Computed values

Formula, System, Functional, Result
gaseous WCl5(OH2)⁻, "triplet, anion of: aquapentachlorotungsten", ωB97X-D3(BJ), largest Cl–W–O bond angle 172 degrees
gaseous WOCl4(OMe2), name: tetrachloro(dimethyl ether)oxotungsten, ωB97X-D3(BJ), largest Cl–W–O bond angle 99 degrees; θ_O-W-O 179 degrees